First-principles data

Compound; Space group; System; Theory; Sb Mössbauer quadrupole coupling constant e²qQ [mm/s]; Sb-site Vzz [×10²¹ V/m²]; Asymmetry parameter of the electric field gradient at Sb
Ce3Cu3Sb4; I-43d; 121Sb Mössbauer spectrum; r²SCAN; 7.85; -17.9; 0.01